Simulation summary

(110) MgAg$_2$In surface (Fm$\bar{3}$m, #225)
functional: DFT (r2SCAN)
work function: 4.3 eV

(131) TiNb$_2$C$_3$ surface (C2/m, #12)
functional: DFT (r2SCAN)
work function: 3.6 eV